According to rev-vdW-DF2, solid Cu(C13H25N2)(C8H18Si2) (C13H25N2 has SMILES CC(=CC(C)=NCC(C)C)[N-]CC(C)C, C8H18Si2 has SMILES C[Si](C)(C)C#C[Si](C)(C)C) (crystal of discrete molecules packed in P1̄, 2 f.u. in the primitive cell) has an average length of the Cu–C bonds of 1.969 angstrom, an average length of the Cu–N bonds of 1.945 angstrom, a shortest intermolecular C···H distance of 2.70 angstrom, a shortest H···H contact between neighboring molecules of 2.23 angstrom, a shortest intermolecular N···H distance of 2.80 angstrom and a shortest intermolecular Cu···C distance of 3.52 angstrom.